{"formula": "MgO (magnesium oxide)", "sg": "Fm-3m, cubic", "xc": "HSE06", "calculated energy band gap [eV]": 6.56, "measured": "band gap 7.7 eV (rock salt)"}